Calculated properties

RbNaTlBi (R3m) by PBEsol -> atomic volume 37.8 Å3/atom
MoRu4Co (P-6m2) by PBEsol -> atomic volume 13.2 Å3/atom
Nb4W5 (I4/mmm) by r2SCAN+D3(BJ)-ATM -> atomic volume 16.6 Å3/atom
Zr6Al2P (P-62m) by PET-OMat-S (machine-learned potential) -> atomic volume 20.3 Å3/atom